Computed values

Crystal	System	Theory	Remark	Result
a-SiO2 slab with 4.1 surface OH per nm²	reaction [C6H5O3P]H* + MoCl5 → [C6H5O3P]MoCl4* + HCl at a full inhibitor layer of phenylphosphonic acid (bound by PhPO3H2 + OH* → PC6H6O3* + H2O; 3.4 per nm²), simulation cell cross-section 1.45 nm²	r2SCAN+rVV10	not checked against measurements; from a constrained structure, not a true saddle; one patch of a glass that a learned potential made; the products lie above the transition state; the slab has a lower form	transition-state energy (relative to the separated reactants) -0.03 eV
clean W(110) surface	reaction [CH3O3S]* + HfCp(NMe2)3 → NMe2* + [CH3O3S]Hf(C5H5)(NMe2)2* (HfCp(NMe2)3 = (cyclopentadienyl)tris(dimethylamido)hafnium) at a full inhibitor layer of methanesulfonic acid (bound by MeSO3H → CH3SO3* + ½ H2; 6.1 per nm²), simulation cell cross-section 1.48 nm²	rev-vdW-DF2//r2SCAN+rVV10	not checked against measurements; from a constrained structure, not a true saddle	transition-state energy (relative to the separated reactants) 8.77 eV; activation barrier (from the adsorbed state) 9.50 eV
a-Si3N4 with 4.3 NH2/nm² and 4.3 NH/nm²	reaction Mo(CO)6 → MoC6O6(NH2)* (in which the surface's Si-N bond parts, with what it took from the surface in brackets) at a full inhibitor layer of butyltrihydroxysilane (bound by Si(nBu)(OH)3 + NH2* → SiC4H11O3* + NH3; 3.4 per nm²), less one molecule per cell,, simulation cell cross-section 1.16 nm²	rev-vdW-DF2//r2SCAN+rVV10	not checked against measurements; its edge-sharing tetrahedra may be unusually reactive; one patch of a glass that a learned potential made; the reference layer relaxed to a lower form; the slab has a lower form	transition-state energy (relative to the separated reactants) 1.41 eV; activation barrier (from the adsorbed state) 2.15 eV; shift of the transition-state energy by the inhibitor (inhibited less uninhibited surface, each at its best site) 0.37 eV; reaction energy (from the separated reactants to the adsorbed products) 0.53 eV
a-Al2O3 slab with 7.2 surface OH per nm²	reaction [CH3S]* + MoCl5 → Cl* + [CH3S]MoCl4 at a full inhibitor layer of methanethiol (bound by MeSH + OH* → CH3S* + H2O; 4.5 per nm²), less one molecule per cell,, simulation cell cross-section 1.11 nm²	optB88-vdW//r2SCAN+rVV10	not checked against measurements; an unconfirmed saddle; one patch of a glass that a learned potential made; the slab has a lower form	transition-state energy (relative to the separated reactants) -1.38 eV; activation barrier (from the adsorbed state) 0.37 eV
bare Ru(0001)	reaction [C4H9S]* + Ru(dmpd)2 → dmpd* + [C4H9S]Ru(dmpd) (Ru(dmpd)2 = bis(2,4-dimethylpentadienyl)ruthenium) at a full inhibitor layer of butanethiol (bound by BuSH → C4H9S* + ½ H2; 5.7 per nm²), 1.57 nm² cell	r2SCAN+rVV10	not checked against measurements; a surface atom is drawn up, over an unknown barrier; an inhibitor lifts off the surface, over an unknown barrier; from a constrained structure, not a true saddle	transition-state energy (relative to the separated reactants) 7.24 eV; activation barrier (from the adsorbed state) 7.79 eV